DFT results

AuBi₂Y in C2/m, #12, neutral Bi-site vacancy (12-fold site), supercell size: 32 atoms by r²SCAN → mean outward shift of the defect site's first shell of neighbours -0.063 Å, largest shift of a host atom 0.188 Å
Li2CaAg2P2 in R-3m, (10-11) surface, 3.6 Å film by r2SCAN+D4+SOC → surface energy 1.2 J/m2
CaCs₂Se₂ in C2/c, #15, P substituting for Se, site fraction 1/12 by HISS → computed widest gap near the Fermi level 1.987 eV, computed gap between filled and empty levels 1.987 eV, net spin moment of the cell 1 μB, largest spin moment on one atom 0.605 μB
ordered CuSi₀.₅Ge₀.₅O₃ in Pmm2, #25 by r2SCAN+D3(BJ) → formation energy -1.7 eV/atom
CaLa₂Mg₅(100) in I4/mmm, #139, thickness t = 9.9 Å by HSE (remark: doubtful: the cells may differ in a second way, such as a distortion that only some of them made, so their differences needn't come from the stated change) → density of states within about 0.2 eV of the Fermi level 0.828 states/eV per atom
Sc2S in P4/nmm, (101) surface, 10.1 Å film by HSE (remark: doubtful: it includes the strain energy of another functional's geometry) → surface energy 1.3 J/m2
Y2Hf2N3 in C2/m, (010) surface, 5.0 Å film by HISS → computed band gap 0.0 eV
ordered Ta₀.₅Nb₀.₅W in F4̄3m, #216, Pb substituting for Nb, site fraction 1/8 by r²SCAN (remark: doubtful) → substitution energy 2.6 eV
Pt₂RuTa in P4/mmm, #123, Mo substituting for Ta, site fraction 1/8 by r2SCAN+rVV10+SOC → density of states within about 0.4 eV of the Fermi level 0.548 states/eV per atom
Br₄F₂OsRb₂ in C2/m, #12, vanadium substituting for Os, site fraction 1/4 by HSE (remark: doubtful: it includes the strain energy of another functional's geometry) → substitution energy -4.7 eV
ordered Cd₀.₅Hg₀.₂₅Zn₀.₂₅S in P1, #1, neutral Zn-site vacancy, supercell size: 32 atoms by r²SCAN → mean outward shift of the defect site's first shell of neighbours 0.019 Å, largest shift of a host atom 0.124 Å
BeCu2Br4 in I-42m, S substituting for Br, 1 in 20 by GGA-PBEsol (remark: doubtful: the moment doesn't fit the electron count, so bands are partly filled on this k-mesh) → net spin moment of the cell 0.871 μB, largest spin moment on one atom 0.162 μB